r2SCAN+D3(BJ)-ATM gives orthorhombic Hg₂ZnTeS₂ (Imm2) a heat of formation of -0.42 eV/atom.

PET-OMAD-S (machine-learned potential) predicts that a substitutional zinc impurity at the aluminum site in cubic Mo₆PtAl (Pm3̄) (sublattice concentration 1/4) has a substitution energy of 1.12 eV.

PBE+D3(BJ) gives tetragonal Ga₂AlAsSb₂(100) surface (I4̄m2) (10.7 Å thin film) an electron work function of 4.28 eV.

LDA predicts that neutral interstitial nitrogen in trigonal InAlN₂ (P3m1) (36-atom simulation cell, with respect to the elemental phases) (remark: doubtful: it includes the strain energy of another functional's geometry) has a defect formation energy of 1.98 eV.

r2SCAN gives cubic KRb₂Bi (F4̄3m) an electron effective mass m* of 0.10 m_e.

PBEsol gives a substitutional oxygen impurity at the nitrogen site (next to 1 Pb and 3 Si) in rhombohedral PbSi₅N₈ (R3̄m) (sublattice concentration 1/16) a theoretical largest eigenvalue gap in the neighborhood of the Fermi level of 0.513 eV and a theoretical HOMO-LUMO gap of 0.000 eV.

MACE-MPA-0+D3(BJ) (machine-learned potential) predicts that a neutral missing molybdenum atom in 2H-MoSe₂ (24-atom simulation cell, Mo-rich chemical potentials) has a defect formation energy of 3.91 eV.

PBE predicts that tetragonal WGeSi (I4mm) has a DOS within ~0.2 eV of EF of 0.157 states/eV per atom and a mean Fermi velocity ⟨vF⟩ of 5.010 10⁵ m/s.